Within PBEsol, ordered NiZnSb0.5As0.5 (#99) (-1.5% strain along the [001] axis, no transverse cell relaxation) is found to have a lowest Γ-point phonon frequency excluding acoustic modes (imaginary reported as negative) of 92.61 cm^-1.
Cd2In2O5 (#194) was studied in PBE, where its lowest Γ-point phonon frequency excluding acoustic modes (imaginary reported as negative) equals 21.18 cm^-1.
Within MACE-MPA-0+D3(BJ) (machine-learned potential), antiperovskite Ca3SnO ((001) biaxial strain, ε = -1.5%) is found to have a lowest Γ-point phonon frequency excluding acoustic modes (imaginary reported as negative) of 118.6 cm^-1.
Hf2Zr2N3 (R3m) was studied in PET-OMat-S (machine-learned potential), where its lowest Γ-point phonon frequency excluding acoustic modes (imaginary reported as negative) equals 64.99 cm^-1.
Ga2AlAs3 (#156) (under uniaxial strain of +2% in the [11-20] direction) was studied in PBEsol, where its lowest Γ-point phonon frequency excluding acoustic modes (imaginary reported as negative) equals 53.12 cm^-1.
Within LDA, ordered K0.5Rb0.5Au (#225) is found to have a lowest Γ-point phonon frequency excluding acoustic modes (imaginary reported as negative) of 34.68 cm^-1.
Within r2SCAN, hexagonal-diamond germanium ((10-10) biaxial strain, ε = +2.4%) is found to have a lowest Γ-point phonon frequency excluding acoustic modes (imaginary reported as negative) of 61.50 cm^-1.
ordered RuGe0.5Si0.5 (#225) was studied in SevenNet-l3i5 (machine-learned potential), where its lowest Γ-point phonon frequency excluding acoustic modes (imaginary reported as negative) equals 149.2 cm^-1.